DFT results

r2SCAN meta-GGA gives Ge₄Si₃C in P3m1, trigonal a ΔH_f of 0.33 eV per atom. DFT (PBEsol) gives K₂InBiBr₆ in R3, rhombohedral a ΔH_f of -1.26 eV per atom.